| Formula | Symmetry | Case | Method | Remark | Result |
|---|---|---|---|---|---|
| tetragonal Ti2ZnSb3 | P-4m2, #115 | - | PBEsol | - | average DOS within approximately ±0.2 eV of the Fermi level 0.637 states/eV per atom; polycrystalline shear modulus in the Voigt-Reuss-Hill approximation 63.98 GPa; VRH-averaged elastic modulus E 158.3 GPa; C11 171.6 GPa; C12 73.05 GPa; C13 57.82 GPa |
| trigonal HfTaS3Se | P3m1, #156 | - | LDA | - | average DOS within approximately ±0.2 eV of the Fermi level 0.400 states/eV per atom |
| tetragonal Au3Zn2 | I4/mmm, #139 | - | mBEEF | - | average DOS within approximately ±0.2 eV of the Fermi level 0.242 states/eV per atom |
| Ta5NbRh2 | P-4m2 | - | HSE12+SOC | - | average DOS within approximately ±0.2 eV of the Fermi level 0.291 states/eV per atom |
| tetragonal YScTi | I4mm, #107 | cell parameters taken from YScZr | HSE06 | - | average DOS within approximately ±0.2 eV of the Fermi level 1.101 states/eV per atom; mean magnitude of the group velocity on the Fermi surface 2.665 10⁵ m/s |
| hexagonal Zr3Ti3Ge2As | P-62m, #189 | (0001)-plane biaxial strain: +2%, cell clamped out of plane | LDA | - | average DOS within approximately ±0.2 eV of the Fermi level 0.408 states/eV per atom |
| tetragonal LaAg2GeSi | I4mm, #107 | - | PBEsol | - | average DOS within approximately ±0.2 eV of the Fermi level 0.257 states/eV per atom |
| tetragonal LaYSbN2 | I4mm, #107 | - | SCAN | - | average DOS within approximately ±0.2 eV of the Fermi level 0.720 states/eV per atom |
| Ru | - | uniaxial [1-100] strain of -2% | MS-PBEl | - | average DOS within approximately ±0.2 eV of the Fermi level 0.752 states/eV per atom; mean magnitude of the group velocity on the Fermi surface 6.807 10⁵ m/s; axial stress under uniaxial loading (tensile positive) -11.99 GPa |
| orthorhombic ZrGe2 | Fddd, #70 | - | SCAN | - | average DOS within approximately ±0.2 eV of the Fermi level 0.313 states/eV per atom |
| rhombohedral SrMg2Cu | R3m, #160 | cell parameters taken from SrMg2Pt | v2-sregTM | - | average DOS within approximately ±0.2 eV of the Fermi level 0.665 states/eV per atom; mean magnitude of the group velocity on the Fermi surface 5.519 10⁵ m/s |
| tetragonal RuCoNiAl3 | P4mm, #99 | (001)-plane biaxial strain: +2%, cell clamped out of plane | PBEsol | - | average DOS within approximately ±0.2 eV of the Fermi level 0.419 states/eV per atom; intraband plasma frequency ω_p (isotropic average) 3.958 eV; ab-plane unscreened plasma frequency 4.226 eV; product of resistivity and electron mean free path, averaged over directions 16.13 10⁻¹⁶ Ω m²; basal-plane ρλ 13.47 10⁻¹⁶ Ω m²; out-of-plane (c-axis) ρλ product 26.70 10⁻¹⁶ Ω m² |
| tetragonal Nb3B2 | P4/mbm, #127 | - | optB88-vdW | - | average DOS within approximately ±0.2 eV of the Fermi level 0.289 states/eV per atom |
| In4N2PBi | P3m1 | - | PBEsol | - | average DOS within approximately ±0.2 eV of the Fermi level 0.233 states/eV per atom |
| Sn3Te2Se | R32 | - | HISS | - | average DOS within approximately ±0.2 eV of the Fermi level 0.273 states/eV per atom |
| orthorhombic PtIrNi2Al4 | Pmm2, #25 | - | MS2 | doubtful: the k-mesh, or the interpolation on it, may be too coarse | average DOS within approximately ±0.2 eV of the Fermi level 0.327 states/eV per atom |
| hexagonal HfZr2RuN4 | P-6m2, #187 | - | PBEsol | - | average DOS within approximately ±0.2 eV of the Fermi level 0.515 states/eV per atom |
| rhombohedral BaIrNiZn | R3m, #160 | - | HSE06 | - | average DOS within approximately ±0.2 eV of the Fermi level 0.438 states/eV per atom; mean magnitude of the group velocity on the Fermi surface 4.952 10⁵ m/s |
| tetragonal TaNiTi2 | P4/mmm, #123 | - | HSE06 | - | average DOS within approximately ±0.2 eV of the Fermi level 0.505 states/eV per atom; mean magnitude of the group velocity on the Fermi surface 3.433 10⁵ m/s |
| TaRhNiLi | I-4m2 | - | r2SCAN+rVV10 | - | average DOS within approximately ±0.2 eV of the Fermi level 0.405 states/eV per atom; mean magnitude of the group velocity on the Fermi surface 4.875 10⁵ m/s |
| orthorhombic TaNbP2 | Pmm2, #25 | biaxial ε_∥ = -1.5%, (010) plane | PBEsol | - | average DOS within approximately ±0.2 eV of the Fermi level 0.109 states/eV per atom; E_strain 7.372 meV/atom; mean biaxial stress (tension positive) -5.163 GPa |
| rhombohedral In2AsSb | R-3m, #166 | - | PBEsol | - | average DOS within approximately ±0.2 eV of the Fermi level 0.514 states/eV per atom; mean magnitude of the group velocity on the Fermi surface 8.272 10⁵ m/s; polycrystalline shear modulus in the Voigt-Reuss-Hill approximation 23.73 GPa; VRH-averaged elastic modulus E 63.21 GPa; C11 93.60 GPa; C12 41.97 GPa |
| hexagonal ScHfSnN | P-6m2, #187 | - | HISS | - | average DOS within approximately ±0.2 eV of the Fermi level 0.283 states/eV per atom |
| MoPAs | Cmc21 | -2.25% biaxial strain in the (001) plane | PBEsol | - | average DOS within approximately ±0.2 eV of the Fermi level 0.159 states/eV per atom; E_strain 17.33 meV/atom; mean biaxial stress (tension positive) -8.207 GPa |
| rhombohedral Y2MoAl3 | R-3m, #166 | - | rSCAN | - | average DOS within approximately ±0.2 eV of the Fermi level 0.737 states/eV per atom |
| tetragonal V3O4 | I4/mmm, #139 | - | PBEsol+SOC | doubtful | average DOS within approximately ±0.2 eV of the Fermi level 0.891 states/eV per atom; largest atomic spin magnetic moment 1.455 μB; largest orbital moment magnitude on any atom 0.027 μB |
| orthorhombic ScHf2N | Cmmm, #65 | - | r2SCAN | - | average DOS within approximately ±0.2 eV of the Fermi level 0.680 states/eV per atom; mean magnitude of the group velocity on the Fermi surface 3.681 10⁵ m/s; intraband plasma frequency ω_p (isotropic average) 4.120 eV; product of resistivity and electron mean free path, averaged over directions 12.15 10⁻¹⁶ Ω m² |
| cubic TaNb2Ru | F-43m, #216 | - | HSE06 | - | average DOS within approximately ±0.2 eV of the Fermi level 0.549 states/eV per atom; mean magnitude of the group velocity on the Fermi surface 5.344 10⁵ m/s |
| orthorhombic BaSrZn4In2Ga2 | Amm2, #38 | cell parameters taken from BaSrMg4In2Ga2 | HISS | - | average DOS within approximately ±0.2 eV of the Fermi level 0.273 states/eV per atom |
| orthorhombic Ca2Pd2In | Immm, #71 | cell parameters taken from Ca2Pd2Ag | r2SCAN+rVV10 | - | average DOS within approximately ±0.2 eV of the Fermi level 0.538 states/eV per atom |
| Zr2AgAl | Pmmm | - | SCAN | - | average DOS within approximately ±0.2 eV of the Fermi level 0.729 states/eV per atom; mean magnitude of the group velocity on the Fermi surface 4.567 10⁵ m/s |
| tetragonal TaAu | P4/nmm, #129 | uniaxial ε_[100] = +2.4%, ε_⊥ = 0 | SCAN | - | average DOS within approximately ±0.2 eV of the Fermi level 0.720 states/eV per atom; mean magnitude of the group velocity on the Fermi surface 5.393 10⁵ m/s |